{"formula": "H2O2 adsorbed on bare Ta(110)", "case": "coverage 0.81 per nm², reacted: split into 2 × OH (on Ta), 1 O-O bond opened", "xc": "r2SCAN+rVV10", "remark": "this method missed its lab check", "reactive adsorption energy from the gas (negative if exothermic) [eV]": -8.30}